{"formula": "Si2Te2I", "sg": "P-1", "xc": "r²SCAN+rVV10", "effective electron mass at 15° to the [1−1−1] direction [m_0]": 0.51, "effective electron mass at 14° to the [110] direction [m_0]": 0.80, "electron effective mass at 13° from the c axis [m_0]": 2.6}
{"formula": "K2VSe2S", "sg": "P-1", "xc": "r²SCAN+rVV10", "effective electron mass at 19° to the [10−1] direction [m_0]": 1.6, "conduction-band effective mass at 15° to the b direction [m_0]": 3.6, "effective electron mass at 25° to the [1−11] direction [m_0]": 10}
{"formula": "PbZrF6", "sg": "Cmme", "xc": "r2SCAN", "electron effective mass along [100] [m_0]": 0.73, "electron effective mass m_e* along the c direction [m_0]": 49}
{"formula": "C10H11N3OS", "sg": "P-1", "xc": "r²SCAN+rVV10", "electron effective mass along [100] [m_0]": 2.2}
{"formula": "PdPb2CsBr8", "sg": "P-1, triclinic", "xc": "r²SCAN+rVV10", "effective electron mass at 14° to the [11−1] direction [m_0]": 3.6, "effective electron mass at 14° to the [1−11] direction [m_0]": 4.7, "effective electron mass at 6° to the [011] direction [m_0]": 9.2}
{"formula": "MnNiZnF6", "sg": "P-31c, trigonal", "xc": "r²SCAN+U", "electron mass m* in the basal (ab) plane [m_0]": 0.48, "electron effective mass m_e* along the c direction [m_0]": 0.51}
{"formula": "ordered Rb1.5Na0.5AuP", "sg": "Pm, monoclinic", "xc": "r²SCAN+rVV10", "effective mass of electrons along the crystallographic b axis [m_0]": 0.17, "effective electron mass at 3° to the [10−1] direction [m_0]": 0.63, "effective electron mass at 2° to the [101] direction [m_0]": 0.83}
{"formula": "SnZrCa2N4", "sg": "P2/m, monoclinic", "xc": "r2SCAN", "conduction-band effective mass at 4° from the a axis [m_0]": 0.25, "effective mass of electrons along the crystallographic b axis [m_0]": 0.63, "m_e* (4° from c*) [m_0]": 0.85}